Compound & Space group & System & Functional & Remark & net spin within the atom's Voronoi cell [electrons] \\
\hline
monoclinic hafnium dioxide & P2$_1$/c & complex formed by an oxygen interstitial and a tungsten-for-hafnium substitution (O$_\text{i}$–W$_\text{Hf}$), charge -1, spin 1/2, about C1 symmetry, nucleus: W with 8 O at 1.96 to 2.33 Å, part of the defect and with the most spin & DD-PBE0 on HSE06 geometries & - & 0.767 \\
4H-carborundum & P6$_3$mc & complex formed by a nitrogen-for-carbon substitution and a chlorine-for-carbon substitution (NC–ClC), 4H polytype, charge -1, spin 1/2, on the hexagonal site of C and the hexagonal site of C, about C1 symmetry, nucleus: Si with 3 C at 1.83 to 1.84 Å and 1 Cl at 2.43 Å, with the most spin & r²SCAN on HSE06 geometries & - & 0.299 \\
ordered Hf$_{0.5}$Zr$_{0.5}$O$_2$ & Pc & complex formed by an oxygen vacancy and a lanthanum-for-hafnium substitution (VO–LaHf), polar orthorhombic phase, Hf and Zr in alternate (001) planes, charge +2, spin 1/2, on the O site with 2 Hf and 1 Zr at a mean 2.11 Å, about C1 symmetry, nucleus: La with 8 O at 2.28 to 3.24 Å, part of the defect, 4.7 Å from the atom with the most spin & PBEsol on HSE06 geometries & the defect's images may have set the spin's place & 0.014 \\
wurtzite AlN & P63mc & C on N's site next to Ca on Al's site, charge +1, spin 1/2, about Cs symmetry, nucleus: Al with 4 N at 1.85 to 1.91 Å, 1.91 Å from the atom with the most spin, mean of 2 alike & r²SCAN on HSE06 geometries & this charge is never the stable one & -0.006 \\